Simulation summary

We ran GGA-PBEsol on Sn3Si6C (space group Imm2, no. 44) (remark: without LO-TO splitting) and found that its ω_max(Γ) is 487 cm⁻¹.
When a Bi_Te center (site 2 of 4) in Te (space group P212121, no. 19) (on 1 of 32 sublattice sites) is calculated with r²SCAN+D3(BJ), the energy of substitution is 0.3 eV.